First-principles data

1. rhombohedral tantalum niobium phosphide Ta2NbP3 [R32]: PET-OMAD-S (machine-learned potential) enthalpy of formation -1.05 eV/atom
2. orthorhombic Ca2PtPd3Ga4 intermetallic [C222], Si_Ga (site 2 of 3), 1 in 12: HSE06 DOS within ~0.4 eV of E_F 0.372 states/eV per atom